Calculated properties

* YMg4Ca5 [#123]: r²SCAN+SOC density of states N(E) averaged over approximately EF ± 0.2 eV 1.031 states/eV per atom
* PtZr5 [#65]: MS-B86bl (remark: doubtful: it includes the strain energy of another functional's geometry) ΔHf -0.34 eV/atom
* O2I [#14], neutral O interstitial, 24-atom supercell, O-rich conditions: r²SCAN+D3(BJ) E_f 0.30 eV
* (10-10)-oriented W6Ta surface [#148], 10.3 Å slab: DFT (PBEsol) work function φ 4.61 eV
* Mg3Sr4 [#65]: HSE06 hybrid DFT density of states N(E) averaged over approximately EF ± 0.4 eV 0.888 states/eV per atom
* Pd3K3Rb3SiC5 [#157], intermediate pair: r2SCAN meta-GGA (remark: doubtful) pair interaction energy (negative = attractive) 0.969 eV
* silver ditungstate [#2], Mo incorporated on the W sublattice (5-fold site), substituted fraction x = 1/8: r2SCAN meta-GGA (remark: doubtful) substitution energy E_sub 0.80 eV
* rhenium dioxide trifluoride [#14], N incorporated on the O sublattice (site 2 of 2), substituted fraction x = 1/16: r²SCAN+rVV10 calculated width of the largest electronic gap close to EF 1.948 eV, calculated HOMO-LUMO gap 1.737 eV
* Al2InPd8 [#2], neutral Pd vacancy (next to 3 Al, 1 In and 9 Pd), periodic cell with 33 atoms: r2SCAN meta-GGA mean radial displacement of the defect's first coordination shell (positive outward) -0.028 Å, greatest distance moved by any host atom 0.166 Å
* BaSnS3 [Pnma]: N12 (remark: doubtful: it includes the strain energy of another functional's geometry) ΔHf -1.05 eV/atom
* wurtzite magnesium selenide [#186], Bi incorporated on the Mg sublattice, substituted fraction x = 1/24: r²SCAN0 calculated HOMO-LUMO gap 2.347 eV, total spin magnetic moment of the cell 1 μB, max. atomic spin moment ms 0.394 μB
* (11-20)-oriented VTa2O6 surface [#162], 10.3 Å slab: DFT (PBEsol) net magnetization 0.33 Bohr magnetons per atom